Ga₂Si (C2/m), in the unit cell of Ga₂Al by DFT-LDA → density of states within about 0.2 eV of the Fermi level 0.388 states/eV per atom, mean Fermi velocity 12.12 10⁵ m/s